Simulation summary

PdPtAgGa (space group P4mm) / DFT (r2SCAN) / cell volume per atom 15.3 Å^3/atom
Sc2ZrCo5B2 (space group P4/mbm) / DFT (r2SCAN) / cell volume per atom 12.1 Å^3/atom
Sc2CoSn2 (space group C2/m) / DFT (r2SCAN) / cell volume per atom 20.4 Å^3/atom
TlCoScCl6 (space group C2) / r²SCAN+U+rVV10 / cell volume per atom 27.4 Å^3/atom
CuZnSi4O10 (space group P4/ncc) / DFT (r2SCAN) / cell volume per atom 11.8 Å^3/atom
TlBaPSe4 (space group P21/m) / r²SCAN+rVV10 / cell volume per atom 29.6 Å^3/atom
CaW2O(PO4)2 (space group Pnma) / r²SCAN+U / cell volume per atom 12.8 Å^3/atom
Cs2La2CeSe6 (space group C2/m) / r²SCAN+rVV10 / cell volume per atom 37.7 Å^3/atom
V6Mn5Co (space group Immm) / DFT (r2SCAN) / cell volume per atom 12.8 Å^3/atom
Na5Li4Ti5O14 (space group P1) / r²SCAN+U / cell volume per atom 10.1 Å^3/atom
Ca2MgCu4Ga3 (space group P-4m2) / DFT (r2SCAN) / cell volume per atom 18.1 Å^3/atom
RbIn4 (space group I4/mmm) / DFT (r2SCAN) / cell volume per atom 31.0 Å^3/atom
K2Tl2CdF6 (space group C2/m) / DFT (r2SCAN) / cell volume per atom 20.3 Å^3/atom
BaPt(AsO4)2 (space group C2/m) / DFT (r2SCAN) / cell volume per atom 14.5 Å^3/atom
Sr2Pt4Ga3Sb (space group P-4m2) / DFT (r2SCAN) / cell volume per atom 20.6 Å^3/atom
BaAg5Al7 (space group Imm2) / DFT (r2SCAN) / cell volume per atom 18.7 Å^3/atom
Ta2VSb (space group Ama2) / DFT (r2SCAN) / cell volume per atom 17.2 Å^3/atom
La5Ru2Pt2 (space group Cmce) / DFT (r2SCAN) / cell volume per atom 25.5 Å^3/atom
Mg3MoH6 (space group R-3) / DFT (r2SCAN) / cell volume per atom 9.5 Å^3/atom
Ni5Zn2AlB2 (space group P4/mbm) / DFT (r2SCAN) / cell volume per atom 10.4 Å^3/atom
MnCu14Zn (space group Amm2) / DFT (r2SCAN) / cell volume per atom 11.8 Å^3/atom
YPd4In (space group F-43m) / DFT (r2SCAN) / cell volume per atom 17.9 Å^3/atom
ordered YTe0.75Se0.25 (space group R-3m) / r²SCAN+rVV10 / cell volume per atom 27.6 Å^3/atom
Ti5Zn (space group P-62m) / DFT (r2SCAN) / cell volume per atom 16.6 Å^3/atom